crystal & symmetry & case & functional & remark & axial ⁹¹Zr hyperfine coupling b (A∥ = a + 2b) [MHz] \\
\hline
monoclinic ZrO2 & P21/c & Nb on Zr's site next to a vacancy of O, charge 0, spin 1/2, on the O site with 4 Zr at a mean 2.21 Å, about C1 symmetry, nucleus: Zr with 6 O at 2.07 to 2.22 Å, 3.39 Å from the atom with the most spin & PBEsol on HSE06 geometries & hardly checked against measurements for such a metal; the isotropic part lacks core polarization & 1.57 \\
ordered Hf₀.₅Zr₀.₅O₂ & Pc, No. 7 & La-W pair (La_{Zr}–W_{Hf}), polar orthorhombic phase, Hf and Zr in alternate (001) planes, charge 0, spin 1/2, about C1 symmetry, nucleus: Zr with 7 O at 2.03 to 2.26 Å, 3.46 Å from the atom with the most spin & hybrid DFT (HSE06) & hardly checked against measurements for such a metal; the isotropic part lacks core polarization & -0.67 \\